Simulation summary

At the transition-state theory on r2SCAN+rVV10 level, the reaction Ge-H* + Si2Cl6 → Ge-Si(SiCl3)Cl2* + HCl (ligand exchange on a hydrogen-ended surface; SiCl3 = trichlorosilyl) on dimerized Ge(100)-(2×1), θ(H) = 1 ML, one H on every dimer atom (1.28 nm² surface cell) (remark: not checked against measurements) shows a log10 of the gas-surface reaction rate in s⁻¹ per free site at a reactant gas pressure of 1 Torr and 100 °C of -15.3, a log10 of the gas-surface reaction rate in s⁻¹ per free site at a reactant gas pressure of 1 Torr and 200 °C of -11.9, a log10 of the gas-surface reaction rate in s⁻¹ per free site at a reactant gas pressure of 1 Torr and 300 °C of -9.6, a log10 of the gas-surface reaction rate in s⁻¹ per free site at a reactant gas pressure of 1 Torr and 400 °C of -8.0, a log10 k (s⁻¹) for barrier crossing from the adsorbed state, 100 °C of -8.6 and a log10 k (s⁻¹) for barrier crossing from the adsorbed state, 200 °C of -3.9.
At the transition-state theory on rev-vdW-DF2//r2SCAN+rVV10 level, the reaction H2(g) + C2H5* → H* + C2H6(g) (exchange with a surface group; the molecule's H atom bonds to the surface group's C atom, and the rest of the molecule stays on the surface) at a surface In atom on otherwise bare InN(10-10) (next to an H-covered N atom, in-plane cell area 1.61 nm²) (remark: not checked against measurements) shows a log10 of the gas-surface reaction rate in s⁻¹ per free site at a reactant gas pressure of 1 Torr and 400 °C of -3.8, a log10 of the gas-surface reaction rate in s⁻¹ per free site at a reactant gas pressure of 1 Torr and 550 °C of -2.4 and a log10 of the gas-surface reaction rate in s⁻¹ per free site at a reactant gas pressure of 1 Torr and 700 °C of -1.4.
According to transition-state theory on HSE06-D3(BJ)//r2SCAN+rVV10, the etch step PF3(g) → F (on 1 Ga) + PF2 (on 1 P) (PF3 breaking its P-F bond) on GaP (110) surface, no adsorbates (1.25 nm² surface cell) (remark: not checked against measurements) has a log10 of the rate of passing over the activation barrier in s⁻¹ per available site, gas reactant at 1 Torr, 25 °C of -0.8, a log10 of the rate of passing over the activation barrier in s⁻¹ per available site, gas reactant at 1 Torr, 250 °C of 0.0, a log10 of the rate of passing over the activation barrier in s⁻¹ per available site, gas reactant at 1 Torr, 600 °C of 0.6, a log10 k (k in s⁻¹) at 25 °C, starting from the adsorbed state of 1.5, a log10 k (k in s⁻¹) at 250 °C, starting from the adsorbed state of 6.0 and a log10 k (k in s⁻¹) at 600 °C, starting from the adsorbed state of 8.4.
According to transition-state theory on r2SCAN+rVV10, the ligand transfer F* + SiHCl(CH3)2 → H* + SiFCl(CH3)2, which hands H to a top Zr atom (originally bonded to 5 F and 3 O) on F-terminated m-ZrO2(-111) (18.0 F nm⁻²) (1.33 nm² surface cell) (remark: this method missed its lab check on barriers; the products lie above the transition state; the starting site has a lower form; the surface is metastable, as it has a lower form) has a log10 of the rate of passing over the activation barrier in s⁻¹ per available site, gas reactant at 1 Torr, 150 °C of -6.6, a log10 of the rate of passing over the activation barrier in s⁻¹ per available site, gas reactant at 1 Torr, 250 °C of -5.5, a log10 of the rate of passing over the activation barrier in s⁻¹ per available site, gas reactant at 1 Torr, 350 °C of -4.7, a log10 k (k in s⁻¹) at 150 °C, starting from the adsorbed state of -1.2, a log10 k (k in s⁻¹) at 250 °C, starting from the adsorbed state of 1.2 and a log10 k (k in s⁻¹) at 350 °C, starting from the adsorbed state of 2.8.